DFT results

PBEsol run on Co (Fm-3m), A step (close-packed, with a square microfacet) on the (111) surface, unreconstructed, one layer high, from the vicinal (557) surface with terraces 12.0 Å wide, for the Co atom with 7 neighbours within 2.94 Å finished: outward displacement from the bulk position normal to the vicinal surface = -0.11 angstrom, average relative bond-length change Δd/d_bulk = -1.9 %, centroid of the occupied d-projected DOS with respect to E_F = -2.03 eV, atomic magnetic moment = 1.82 μ_B